First-principles data

| Formula | Symmetry | Case | experimental value | Method | Remark | Result |
|---|---|---|---|---|---|---|
| Cr2MoSi6(001) slab | C222 | 19.3 Å thick film | - | PBE+rVV10L | doubtful | work function 4.3 eV |
| PtPd2Fe | Fmmm | - | - | GGA-PBE | - | density of states within about 0.4 eV of the Fermi level 0.950 states/eV per atom; spin polarisation near the Fermi level -25.41 %; largest spin moment on one atom 3.161 μB; energy of mixing from FePd3 and FePt3 in the Pmmm structure -26.47 meV/atom |
| Ca4Te3Se | Pm-3m | - | - | GGA-PBEsol | - | density 4.321 g/cm³; mean distance to the nearest neighbour 3.103 Å; lattice constant a 6.207 Å; mean distance from Se to its 6 nearest neighbours 3.103 Å; mean distance from Te to its 6 nearest neighbours 3.103 Å |
| 2H-WSe2 | - | P at the Se position, 1/16 substitution | - | PBE+D3(BJ) | - | substitution energy 1.1 eV |
| B2AsSb | R3m | (11-20) surface, 7.2 Å film | - | MACE-MPA-0 (machine-learned potential) | - | surface energy 0.7 J/m2 |
| Ga2AlSbAs2 | Imm2 | (010) surface, 12.5 Å film | - | GGA-PBE | - | surface energy 0.5 J/m2 |
| Al2Nb3TiC2 | P3m1 | neutral Al vacancy (next to 6 Al and 6 Nb), supercell size: 32 atoms | - | GGA-PBE | - | mean outward shift of the defect site's first shell of neighbours -0.015 Å; largest shift of a host atom 0.078 Å |
| AlScSe3 | P3m1 | - | - | rSCAN | - | calculated band gap 1.7 eV |
| CuAuSb2(10-10) slab | P-3m1 | 3.7 Å thick film | - | GGA-PBEsol | - | mean distance to the nearest neighbour 2.623 Å; distance between the film's outermost nuclei 1.919 Å; shortest distance between two atoms 2.622 Å |
| Ni3Cu2Al5 | C2/m | - | - | SevenNet-0 (machine-learned potential) | - | transverse speed of sound in a polycrystal 2.615 km/s; elastic Debye temperature 370.2 K |
| Al2Zr5C3 | C2/m | neutral C vacancy (site 1 of 2), 30-atom supercell, referenced to the pure elements | - | r2SCAN+D3(BJ)-ATM | doubtful: it includes the strain energy of another functional's geometry | formation energy 3.0 eV |
| Al4ZnNi(100) slab | I422 | 12.1 Å thick film | - | LDA | - | density of states within about 0.2 eV of the Fermi level 0.442 states/eV per atom |
| Au | Fm-3m | (110) surface, 10.1 Å film | Au (Fm-3m): mean surface energy 1.4 J/m² (solid-vapor) | SevenNet-l3i5 (machine-learned potential) | - | surface energy 1.0 J/m2 |
| AlIn2Sb2As(100) slab | Imm2 | 4.4 Å thick film | - | GGA-PBEsol | - | mean distance to the nearest neighbour 2.560 Å; distance between the film's outermost nuclei 2.951 Å; shortest distance between two atoms 2.401 Å |
| AlBN2(11-20) slab | P3m1 | 5.7 Å thick film | - | HSEsol | - | calculated band gap 3.6 eV |
| In4NPAs2 | R3m | neutral In vacancy (next to 1 N), 32-atom cell | - | r²SCAN | - | largest shift of a host atom 0.224 Å |